Computed values

Within ωB97M-V//ωB97X-D3(BJ), the gas-phase dissociation ScCl3(AsH3)⁺ → ScCl3 + AsH3⁺ (remark: not checked against measurements) is found to have a D(0 K) of 0.58 eV.
Within ωB97M-V//ωB97X-D3(BJ), the gas-phase dissociation P(tBu)⁻ → P⁻ + tBu (remark: not checked against measurements) is found to have a D(0 K) of 2.52 eV.
Within ωB97M-V//ωB97X-D3(BJ), the gas-phase reaction TiHF₃⁻ → TiHF₂ + F⁻ (remark: not checked against measurements) is found to have a D(0 K) of 4.17 eV.
Within ωB97M-V//ωB97X-D3(BJ), the gas-phase reaction CFCl₂I⁻ → CCl₂I + F⁻ (remark: not checked against measurements) is found to have a D(0 K) of 2.69 eV.
Within ωB97M-V//ωB97X-D3(BJ), the unimolecular dissociation pathway SnCl₂(NH₂)⁻ → NH₂⁻ + SnCl₂ in vacuum (remark: not checked against measurements) is found to have a D(0 K) of 4.00 eV.
H⁺ loss from the rearranged gas-phase YH₂(OH)⁺ ion to give YH(OH) was studied in ωB97M-V//ωB97X-D3(BJ) (remark: not checked against measurements), where its D(0 K) equals 9.39 eV.
Within ωB97M-V//ωB97X-D3(BJ), the gas-phase dissociation SiF3(StBu)⁻ (in loosely held pieces) → SiF3⁻ + StBu (remark: not checked against measurements) is found to have a D(0 K) of 2.51 eV.
the gas-phase dissociation InCl2(StBu)⁻ → InCl2 + StBu⁻ was studied in ωB97M-V//ωB97X-D3(BJ) (remark: not checked against measurements), where its D(0 K) equals 2.83 eV.
the gas-phase dissociation Nb(NtBu)Cl⁻ → Nb(NtBu)⁻ + Cl was studied in ωB97M-V//ωB97X-D3(BJ) (remark: not checked against measurements; a ground state's spin is unsure), where its D(0 K) equals 5.28 eV.
the reaction MgI⁻(g) → Mg(g) + I⁻(g) was studied in ωB97M-V//ωB97X-D3(BJ) (remark: not checked against measurements), where its D(0 K) equals 0.57 eV.
the gas-phase dissociation Si(CH2Ph)(OMe)3⁺ → Si(OMe)3 + CH2Ph⁺ was studied in ωB97M-V//ωB97X-D3(BJ) (remark: not checked against measurements), where its D(0 K) equals 2.93 eV.
Within ωB97M-V//ωB97X-D3(BJ), the fragmentation pathway [TaOBr]⁺ → TaO + [Br]⁺ (gas phase) (remark: not checked against measurements) is found to have a D(0 K) of 7.38 eV.
Within ωB97M-V//ωB97X-D3(BJ), the gas-phase dissociation InMe(SH)⁻ → In(SH)⁻ + CH3 (remark: not checked against measurements) is found to have a D(0 K) of 2.32 eV.
the gas-phase dissociation SbH2Me⁺ → SbHMe + H⁺ was studied in ωB97M-V//ωB97X-D3(BJ) (remark: not checked against measurements), where its D(0 K) equals 7.56 eV.
Within ωB97M-V//ωB97X-D3(BJ), the As(OH)⁻ + O dissociation channel of isolated AsO(OH)⁻ (remark: not checked against measurements) is found to have a D(0 K) of 5.66 eV.
the gas-phase dissociation SiH3(OAc)⁺ (in loosely held pieces) → SiH2(OAc)⁺ + H was studied in ωB97M-V//ωB97X-D3(BJ) (remark: not checked against measurements), where its D(0 K) equals 0.01 eV.
Within ωB97M-V//ωB97X-D3(BJ), gas-phase elimination of atomic fluorine from InF₂(OH)⁺ yielding InF(OH)⁺ (remark: not checked against measurements) is found to have a D(0 K) of 1.62 eV.
Within ωB97M-V//ωB97X-D3(BJ), the gas-phase dissociation RuCpCl(CO)2⁺ → RuCpCl(CO) + CO⁺ (remark: not checked against measurements) is found to have a D(0 K) of 7.73 eV.
Within ωB97M-V//ωB97X-D3(BJ), the unimolecular gas-phase decomposition of the rearranged As(O)H monocation to AsO⁺ + H (remark: not checked against measurements) is found to have a D(0 K) of 2.77 eV.
the gas-phase dissociation BH3(py)⁻ → BH2(py) + H⁻ (py: pyridine) was studied in ωB97M-V//ωB97X-D3(BJ) (remark: not checked against measurements), where its D(0 K) equals 2.75 eV.
the gas-phase dissociation SOF4⁺ → SOF3⁺ + F was studied in ωB97M-V//ωB97X-D3(BJ) (remark: not checked against measurements), where its D(0 K) equals 0.21 eV.
the Cu⁺ + CO dissociation channel of gaseous Cu(CO)⁺ was studied in ωB97M-V//ωB97X-D3(BJ) (remark: not checked against measurements), where its D(0 K) equals 1.59 eV.
the gas-phase dissociation WFCl5⁻ → WFCl4 + Cl⁻ was studied in ωB97M-V//ωB97X-D3(BJ) (remark: not checked against measurements; far from the other functionals), where its D(0 K) equals 2.83 eV.
Within ωB97M-V//ωB97X-D3(BJ), the gas-phase dissociation SiHMe(OEt)2⁺ → SiHMe(OEt)⁺ + OEt (remark: not checked against measurements; a structure keeps a stray imaginary mode) is found to have a D(0 K) of 1.91 eV.
the gas-phase dissociation SiF2(NEt2)⁻ → SiF2 + NEt2⁻ was studied in ωB97M-V//ωB97X-D3(BJ) (remark: not checked against measurements), where its D(0 K) equals 3.06 eV.
the CrOCl₃⁻ + Cl dissociation channel of isolated CrOCl₄⁻ was studied in ωB97M-V//ωB97X-D3(BJ) (remark: not checked against measurements; far from the other functionals), where its D(0 K) equals 1.23 eV.
Within ωB97M-V//ωB97X-D3(BJ), the fragmentation pathway [GaCl₂(NH₃)]⁺ → GaCl(NH₃) + [Cl]⁺ (gas phase) (remark: not checked against measurements) is found to have a D(0 K) of 8.85 eV.
the gas-phase dissociation GaMe(NMe2)2⁺ → Ga(NMe2)2⁺ + CH3 was studied in ωB97M-V//ωB97X-D3(BJ) (remark: not checked against measurements), where its D(0 K) equals 2.23 eV.
Within ωB97M-V//ωB97X-D3(BJ), the unimolecular dissociation pathway WO(OH)⁻ → OH⁻ + WO in vacuum (remark: not checked against measurements; a ground state's spin is unsure) is found to have a D(0 K) of 4.60 eV.
the gas-phase dissociation CF3CF=CHF⁺ → CF3CFCH⁺ (rearranged) + F (parent molecule: (Z)-1,2,3,3,3-pentafluoropropene) was studied in ωB97M-V//ωB97X-D3(BJ) (remark: not checked against measurements), where its D(0 K) equals 2.57 eV.
the gas-phase dissociation InCl(NMe3)⁺ → In(NMe3)⁺ + Cl was studied in ωB97M-V//ωB97X-D3(BJ) (remark: not checked against measurements), where its D(0 K) equals 1.59 eV.
the gas-phase dissociation As(iPr)Cl2⁺ → As(iPr)Cl⁺ + Cl was studied in ωB97M-V//ωB97X-D3(BJ) (remark: not checked against measurements), where its D(0 K) equals 2.18 eV.